DFT results

transition-state theory on r2SCAN+rVV10 (no better than guessing on published processes) run on pristine Mo(110) compared with an amorphous Si3N4 surface carrying 4.3 NH2 and 4.3 NH groups per nm², initial uptake of MoCl5 after the inhibitor benzotriazole (100 Pa; a layer with a one-molecule gap in each cell wherever it stays), precursor at 10 Pa (remark: this method missed its lab check on sticking probabilities; first steps on ideal surfaces, not a film's selectivity; one patch of a glass that a learned potential made; the slab has a lower form; this approach missed its lab check on selectivity; uptake on Mo(110) may be too high; uptake on Si3N4 is rough) finished: log10[uptake rate on Mo(110) / uptake rate on Si3N4] at 250 °C = 0.5, log10[uptake rate on Mo(110) / uptake rate on Si3N4] at 400 °C = 1.1, log10[uptake rate on Mo(110) / uptake rate on Si3N4] at 550 °C = 1.8